DFT results

| Formula | Space group | System | Method | Calculated band gap [eV] |
|---|---|---|---|---|
| GaBN2 | P3m1 | - | HSE06@PBE | 4.42 |
| Al₂GaInN₄ | P2/m | on the lattice of ScInAl2N4 | DFT (r2SCAN) | 1.68 |